Calculated properties

With transition-state theory on r2SCAN-D4//PBE0-D3(BJ) with Lindemann falloff, we obtain for the gas-phase reaction Ni(CH2CHCH2)Cp → NiHCp + CH2CCH2 (remark: the same calculation in ωB97M-V missed its lab check on main-group rates; the saddle lies below the separated products; a bond opens before this saddle, over an unknown barrier; the products need a change of spin) a log10 of the upper limit to the rate constant in s⁻¹ at 300 °C in 100 Pa of N2 of -6.1. With ωB97M-V/SMD//B3LYP-D4, we obtain for the fifth transition state in the aqueous cleavage of the Si-N bond of SiF3-NHSiH3 (a cluster model of silicon nitride) by HF2⁻ with NH4⁺ (3 further explicit waters, etchant at 1 mol/L, its parts already together, associative path; at this point: Si-N breaks) a Wiberg bond index of the Si–N bond to the leaving group of 0.04, an IAO charge on the central Si atom of 2.04 e and an IAO charge on the leaving N of -1.01 e. Calculations on a zirconium–germanium defect pair (ZrAl–GeAl) in wurtzite AlN (charge +1, spin 1/2, about Cs symmetry, nucleus: Zr with 5 N at 2.04 to 2.71 Å, part of the defect and with the most spin) with HSE06 (remark: not checked against measurements; this charge is never the stable one) yield a quadrupole interaction constant eQV_zz/h for zirconium-91 of -27.6 MHz and a η of 0.45. Calculations on a Br atom (bonded to 2 Zr of the surface) of reacted Br2 (split into Br (on Zr) and Br (on O and Zr)) on pristine monoclinic ZrO2(-111) (0.75 nm⁻² coverage) with r2SCAN+rVV10 (remark: other products may be lower) yield a shortest adsorbate–surface Br–Zr distance of 2.85 Å, a max. Br-Zr bond length (adsorbate-substrate) of 3.10 Å and a perpendicular height above the outermost heavy atom of the adsorbate-free substrate of 1.2 Å. With LAK on r2SCAN geometries, we obtain for a Zn atom (neighbours O at 2.00 and 2.08 Å; H at 1.72 Å; nearest metal Zn at 2.65 Å; 1.62 Å from the defect) at an O vacancy holding one H (charge -1; as H on metal; the missing O was bonded to 4 Zn; nearest metals Zn at 1.6 Å, Zn at 1.8 Å, Zn at 1.8 Å, Zn at 2.5 Å and Zn at 3.4 Å) in gallium zinc oxide (amorphous, 1 Ga per 5 Zn) (remark: such values missed their lab check; a learned potential made the glass; metals trap two of the electrons, and in HSE06 such forms are almost never as stable as charge +1) a C_Q (e²qQ/h) of ⁶⁷Zn of -13.2 MHz and a quadrupole asymmetry parameter η of 0.62. Calculations on HfO2 + 6.25 at.% Al + 6.25 at.% P (cation basis), orthorhombic Pbca, antipolar (zero stress, one Hf28Al2P2O64 special quasirandom structure (SQS)) with HSE06 on r2SCAN+rVV10 geometries (remark: not checked against measurements) yield an energy relative to the monoclinic phase of 121.5 meV per formula unit. With RPBE//r2SCAN+rVV10, we obtain for the reaction HI(g) → I(surface) + 1/2 H2(g) on silicon (100) surface, initially bare with p(2×2) buckled dimers, with 6.8 × 10¹⁴ I atoms/cm² adsorbed (lateral cell area of 1.18 nm²) (remark: r2SCAN+rVV10 missed its lab check on metals) a mean reaction energy between zero coverage and this coverage of -1.26 eV. Calculations on Ar trapped at a vacancy of Si in TiSi (Pnma) (Ar next to 5 Ti and 2 Si) with r2SCAN yield an Ar LVM energy (lowest of 3 modes, fixed host) of 20 meV, an intermediate ħω of the three localized Ar modes in a rigid host lattice of 21 meV and a highest Ar vibrational frequency ħω in the rigid-lattice approximation of 43 meV.